r2SCAN predicts that Co impurity in W in Pm-3n, cubic (remark: this method missed its lab check) has an activation energy for interstitial diffusion at equilibrium, referenced to the most stable site of 4.83 eV.

r²SCAN+rVV10 predicts that a Cl atom (bonded to 3 Ir of the surface) of reacted ClF3 (split into Cl (on Ir) and 3 × F (on Ir)) on Ir(111), with a quarter layer of O in fcc hollows (2×2) (coverage 0.98 per nm²) (remark: other products may be lower) has a chlorine–iridium bond distance to the surface of 2.50 Å and a vertical position with respect to the top non-H surface atom prior to adsorption of 0.8 Å.

RPBE//rev-vdW-DF2 predicts that the reaction Co(acac)2* → Co(CH3C(O)CHC(CH2)O)(acac)* + H* on Co/Si-terminated CoSi(100) (acac: acetylacetonate) (remark: this method puts whole depositions too far uphill) has a reaction energy at infinite separation of the adsorbed species of 0.52 eV.

ωB97X-D3(BJ) predicts that gaseous GeCl4(NHMe2)⁻ (doublet, anion of: tetrachloro(dimethylamine)germanium) has a ∠(Cl–Ge–N)_max of 175 deg.

optB88-vdW//rev-vdW-DF2 gives Al(CH3CH(CH2)CH3)Br/Al3Sc(111) (Al/Sc termination) (remark: the same calculation in rev-vdW-DF2 missed its lab check) a formation energy referenced to solid Al and gas-phase HBr, CH4 and H2 of -0.26 eV.

CCSD(T)//ωB97X-D3(BJ) gives the gas-phase dissociative ionization e⁻ + AlH(NHMe) → AlH + NHMe⁺ (rearranged) + 2 e⁻ (remark: not checked against measurements) an E_th (thermochemical, 0 K) of 8.71 eV.

HSE06 gives a Sb substitutional on La in hexagonal La2O3 in P-3m1, trigonal (energetically preferred configuration in each charge state) (remark: not checked against measurements) a charge-state -2 relaxation volume, Fermi level pinned to the valence band edge of 20.2 Å³, a relaxation volume (charge state -2, electron reservoir at the CBM) of 18.5 Å³, a biaxial strain coefficient of the formation energy ((001) plane, tensile strain positive) in charge state -2, Fermi energy at the valence-band maximum of -261 meV/%, a lowest slope of formation energy vs. tensile strain among defect orientations, uniaxial stress along [100], charge -2, Fermi level at the valence band maximum of -100 meV/% and a strain coefficient of the formation energy (tension positive) for uniaxial loading along [100] with free lateral relaxation, most positive over orientations, charge -2, Fermi level at E_V of -11 meV/%.

rev-vdW-DF2 gives an ordered monolayer of the phosphonic acid C6H7O3P (R-PO(OH)2 → RPO3H* + ½ H2, R = phenyl) on clean Cu(100) (remark: this kind of calculation missed its lab check; at one density or more, a proton has passed between the heads, so the equation gives their average form) a packing density with the lowest energy per molecule among 3.94, 4.51 and 5.26 of 3.94 molecules/nm².

ωB97M-V/SMD//B3LYP-D4 with no outer waters gives the neutral complex [ZrCl3(OH)(H2O)2] in water (distorted octahedral coordination, spin singlet) an E_HOMO of -10.482 eV, an energy of the lowest unoccupied molecular orbital (which may be diffuse) of 0.270 eV, a ΔE_solv (continuum model) of -119.8 kJ/mol and a total dipole μ_tot of 11.14 D.

rev-vdW-DF2//r²SCAN+rVV10 gives MoOCl4 adsorbed on a full inhibitor layer of butanal (bound by butanal → C4H7O* + ½ H2; 5.9 per nm²) on clean Mo(110) (1.54 nm² surface unit cell) (remark: not checked against measurements; the adsorbed precursor is ionized, so this holds only at about one per cell) a non-dissociative adsorption energy (negative if bound) of -1.66 eV.

HSE06 on r²SCAN geometries predicts that an O atom (bonded to 3 Ga; 3.68 Å from the defect) at an O vacancy (charge +2; the missing O was bonded to 1 Ga and 3 Zn; nearest metals Zn at 1.8 Å, Ga at 2.0 Å, Zn at 2.8 Å, Zn at 2.8 Å and In at 3.5 Å) in low-density amorphous InGaZnO4 (5.24 g/cm³) (remark: such values missed their lab check; a learned potential made the glass; includes a lasting rearrangement of the glass) has an oxygen-17 quadrupolar coupling C_Q of 6.32 MHz.

r2SCAN predicts that an In atom (bonded to 6 O; 3.22 Å from the defect) at an O vacancy holding two H (charge 0; as two H on metals; the missing O was bonded to 1 In and 2 Ga; nearest metals Ga at 1.8 Å, In at 2.1 Å, Ga at 2.5 Å, Zn at 3.3 Å and Ga at 3.4 Å) in amorphous phase of In-Ga-Zn-O with 2:3:1 cation stoichiometry (remark: not checked against measurements; a learned potential made the glass; with the core hole its sign may differ) has an In 1s binding energy shift in the initial-state approximation, relative to the In mean in the pristine film of 0.00 eV and a ΔE_B(In 1s, initial state) with respect to the same site in the defect-free cell of 0.04 eV.